According to optB88-vdW//rev-vdW-DF2, SiH3CH3* ⟶ SiH2CH3* + H* on a 3.4 nm⁻² EtCp-precovered, Si-terminated CoSi2(111) surface (A = 1.49 nm²) (remark: the same calculation in rev-vdW-DF2 missed its lab check on clean surfaces' barriers; the layer has a lower arrangement that the search missed; the barrier may be too high, as the path starts above the reactants' lowest state; the clean surface's cell may differ in width; it binds differently on the clean surface) has an energy of the transition state less that on the clean surface, both relative to the gas of 0.81 eV.
At the HSE06-D3(BJ)//r2SCAN+rVV10 level, the ligand transfer O* + COCl2 → O-COCl* + Cl*, which hands Cl to a top Sn atom (originally bonded to 5 O) on clean (110) facet of rutile-structured SnO2 (cell area 1.29 nm²) (remark: not checked against measurements; sensitive to the slab's thickness) shows an activation barrier (from the adsorbed state) of 0.24 eV, a transition-state energy (relative to the separated reactants) of -0.82 eV and a reverse barrier of 2.16 eV.
According to HSE06, the (Hf_Si + O_i) complex in alpha-quartz silica (charge +2, spin 1, about C1 symmetry, nucleus: O with 2 Si at 1.62 Å, 2.78 Å from the atom with the most spin) has an isotropic ¹⁷O hyperfine coupling a of -3.25 MHz, an axial ¹⁷O hyperfine coupling b (A∥ = a + 2b) of -1.43 MHz, a quadrupole coupling eQVzz/h of ¹⁷O of -5.26 MHz, a field-gradient asymmetry η of 0.32, a net spin on the atom (in its Voronoi cell) of 0.013 electrons and a net s spin on the atom (in its PAW sphere) of 0.001 electrons.
According to DLPNO-CCSD(T)/CBS//B3LYP-D4 plus ωB97M-V/SMD solvation, neutral Si–O bond hydrolysis in Si(OSiH3)(OH)2–OSiH3 (SiO2 cluster model) in water (+2 explicit H2O, pure H2O, associative) (remark: this method missed its lab check) has a Gibbs energy barrier at 25 °C (largest rise from the reactants or any minimum reached first) of 102.6 kJ/mol and a log10 of the Eyring rate per bond in s⁻¹ (25 °C, in pure water) of -5.2.
According to RPBE//rev-vdW-DF2, the reaction SiH2I2* → SiH2I* + I* on Si-terminated NiSi2(111) precovered with 8.7 Cl per nm² (1.15 nm² cell) (remark: the surface itself rearranges; the layer rearranges into a higher form than its reference, and a lower one may exist; an adsorbed state may be short-lived; the barrier may be too high, as the path starts above the reactants' lowest state) has a reverse activation barrier from the separately adsorbed products of 0.97 eV.
According to LAK on r2SCAN geometries, an In atom (neighbours O at 1.98, 1.99, 2.08 and 2.10 Å; nearest metal In at 3.20 Å; 5.45 Å from the defect) at an O vacancy holding one H (charge 0; as H on metal; the missing O was bonded to 2 In and 1 Ga; nearest metals Ga at 2.1 Å, In at 2.4 Å, In at 2.8 Å, In at 3.2 Å and In at 3.5 Å) in amorphous InGaZnO_x (In/Ga/Zn molar ratio 10/1/1) (remark: a learned potential made the glass; it may ionize in a larger cell; this form is never the stable one in HSE06) has a net s spin on the atom (in its PAW sphere) of 0.002 electrons, a net p spin on the atom (in its PAW sphere) of -0.002 electrons and a net d spin on the atom (in its PAW sphere) of 0.000 electrons.
At the r2SCAN+rVV10 level, a Cl atom (in CH2AlCl; bonded to Al) of reacted AlMe2Cl (split into CH2AlCl (on C), CH3 (on C) and H (on C)) on unpassivated diamond (100) 2×1 with symmetric dimers (0.99 nm⁻² coverage) (remark: other products may be lower) shows a bond length Cl-Al of 2.08 Å and a height above the adsorbate-free surface's top heavy atom of 3.5 Å.
At the r2SCAN + Landauer transport level, the magnesium-containing Σ = 3 (111)[1-10] symmetrical tilt (coherent twin) boundary in face-centred cubic Ir (substitutional solute on the Ir site, 3.12 atoms nm⁻²) (remark: this method missed its lab check on pure metals' clean boundaries; may not be converged) shows a specific resistance added to the clean boundary's of 0.287 fΩ m², a specific resistance of 0.385 fΩ m², a mean electron reflection probability of 42.1 % and a Landauer conductance per area of 1.094 ×10¹⁵ S/m².